PET-OMAD-S (machine-learned potential) run on tetragonal ScSi2TaO8 (space group #82) finished: elastic stiffness coefficient c44 = 85.84 GPa, Poisson's ratio (Hill) = 0.304, polycrystalline longitudinal elastic wave velocity v_l = 7.890 km s⁻¹, polycrystalline transverse sound velocity = 4.183 km s⁻¹, Debye temperature from elastic constants = 661.0 K